Simulation summary

1. ordered Ga0.5Al0.5P (P2/m), (001)-oriented surface, film 6.5 angstroms in thickness: HISS CBM depth below vacuum 2.88 eV
2. Ge2 Si1 (Cmc2_1), (110)-oriented surface, d_slab = 11.8 Å, hydrogen termination: DFT-HSE06 computed VBM–CBM gap 1.61 eV
3. zircon-type HfSiO4, Mn-for-Hf substitution (Mn_Hf), 1 in every 6 substituted: DFT-r2SCAN cell spin magnetic moment 3 μ_B, largest atomic spin magnetic moment 3.548 μ_B
4. Fe2 O7 P2 (P2_1/c): DFT-HSE06 computed HOMO-LUMO energy gap ΔEHL 3.957 eV, largest atomic spin magnetic moment 3.554 μ_B
5. Hg1 Se1 (Pmn2_1): DFT-PBEsol ΔEf -0.12 eV atom⁻¹; vs expt.: Hg1 Se1 (sphalerite, F-43m): formation enthalpy = -58.6 kJ/mol, or -0.304 eV/atom
6. TiV3C2P2 (P3m1), As substituting for P (next to 3 Ti and 3 V), 1 in 8: DFT-PBEsol energy of substitution 0.69 eV
7. YPdAs2 (C2/m), neutral Y-on-Pd antisite, 32-atom cell, from the pure elements: DFT-r2SCAN (remark: doubtful: the cells may differ in a second way, such as a distortion that only some of them made, so their differences needn't come from the stated change) defect formation energy -1.25 eV
8. As3 Ga1 Hf2 (P-4m2): DFT-PBEsol electronic DOS in a window of about ±0.4 eV centered on the Fermi energy 0.340 states/eV per atom
9. Ti6Ta2Mo (P-3), (11-20) surface, 7.8 Å film: DFT-r2SCAN average nearest-neighbor distance 2.643 Å, separation of the film's two opposite outermost atomic planes 6.457 Å, min. internuclear distance 2.576 Å
10. Sb3 Te2 (R-3m), (10-11)-oriented surface, film 10.9 angstroms in thickness: DFT (LDA) electronic DOS in a window of about ±0.2 eV centered on the Fermi energy 0.348 states/eV per atom
11. Mg1 Pt2 Sn3 Sr2 (Cm): DFT-r2SCAN electronic DOS in a window of about ±0.4 eV centered on the Fermi energy 0.357 states/eV per atom
12. Hf1 In1 Pt9 Ti1 (I4/mmm): PET-OMAD-S (machine-learned potential) transverse wave speed cT in a polycrystalline solid 2.239 km s⁻¹, Debye temperature ΘD from the average sound velocity 299.3 K
13. AgHg3BiO6 (R-3c): DFT-HSE06 computed VBM–CBM gap 1.29 eV
14. Mg3 O1 Si1 (Imma): DFT-HSE06 (remark: doubtful) computed VBM–CBM gap 0.24 eV
15. Cu4 In1 Pd7 (P-1), neutral vacant Pd site (Va_Pd) (site 2 of 4), pure-element reservoirs, 24-atom supercell: DFT-HSE06 (remark: doubtful: it includes the strain energy of another functional's geometry) defect formation energy 1.32 eV
16. Bi1 Cl6 Co1 Tl1 (P312): r2SCAN+rVV10 total magnetic moment per atom 0.33 μB per atom
17. LaAuGa5 (P4/mmm), neutral Au vacancy, 28-atom cell: WC electronic DOS in a window of about ±0.4 eV centered on the Fermi energy 0.437 states/eV per atom
18. Al1 Ni4 Zn1 Zr2 (P-3m1), (10-10)-oriented surface, film 14.1 angstroms in thickness: HISS electronic DOS in a window of about ±0.2 eV centered on the Fermi energy 0.442 states/eV per atom
19. SrMg6Al2 (P4/mmm), neutral Sr-on-Mg antisite (site 1 of 3), 72-atom cell: MS-B86bl electronic DOS in a window of about ±0.4 eV centered on the Fermi energy 0.432 states/eV per atom
20. Ru1 Zr5 (P4/mmm), Hf-for-Zr substitution (Hf_Zr) (site 3 of 3), 1 in every 20 substituted: DFT-HSE06 electronic DOS in a window of about ±0.4 eV centered on the Fermi energy 0.846 states/eV per atom
21. Ir3 Mg2 Zr1 (Cmmm), (010)-oriented surface, film 6.7 angstroms in thickness: r2SCAN+SOC computed VBM–CBM gap 0.00 eV
22. Br3 K2 Tl1 (Immm), (001)-oriented surface, film 13.9 angstroms in thickness: DFT (LDA) (remark: doubtful: it includes the strain energy of another functional's geometry) surface energy per unit area 0.27 J/m2
23. Pd8AgZn2 (C2/m), neutral H interstitial, 33-atom cell: r2SCAN+SOC electronic DOS in a window of about ±0.4 eV centered on the Fermi energy 0.677 states/eV per atom
24. B1 Mn2 (I4/mcm): DFT-PBEsol electronic DOS in a window of about ±0.2 eV centered on the Fermi energy 0.790 states/eV per atom
25. BaAg6P2 (P4/mmm), neutral Ag vacancy (14-fold site), 36-atom cell: r2SCAN+SOC (remark: doubtful) electronic DOS in a window of about ±0.4 eV centered on the Fermi energy 0.256 states/eV per atom
26. NaSr2TlCl6 (R3), Zn substituting for Tl, 1 in 4: DD-r2SCANH computed HOMO-LUMO energy gap ΔEHL 3.603 eV, cell spin magnetic moment 1 μ_B, largest atomic spin magnetic moment 0.410 μ_B
27. In2 Mg1 Sr2 (P4/mbm): DFT-PBEsol K0 31 GPa
28. Cu1 P1 S1 (Pnma), Se-for-P substitution (Se_P), 1 in every 8 substituted: MS1 (remark: doubtful: it includes the strain energy of another functional's geometry) energy of substitution 1.35 eV
29. Mo3 Re2 S10 (Cm), neutral vacant Mo site (Va_Mo) (site 1 of 3), periodic cell with 30 atoms: rev-vdW-DF2 (remark: doubtful: the average over energy may be far from the value at the Fermi level itself, and can even change the other way) electronic DOS in a window of about ±0.4 eV centered on the Fermi energy 0.288 states/eV per atom
30. In1 Ru3 Sc2 (Cmmm), (100)-oriented surface, film 6.6 angstroms in thickness: DFT-r2SCAN electronic DOS in a window of about ±0.2 eV centered on the Fermi energy 1.002 states/eV per atom
31. Cr2 Mn1 Pd9 (P4/mmm): EV93 electronic DOS in a window of about ±0.4 eV centered on the Fermi energy 1.253 states/eV per atom, spin polarization near EF 37.58 %, largest atomic spin magnetic moment 3.994 μ_B
32. Zr2TiSn2Se10 (C2/m): GW (G₀W₀@r2SCAN) computed largest Eg near the Fermi energy 0.825 eV, computed HOMO-LUMO energy gap ΔEHL 0.825 eV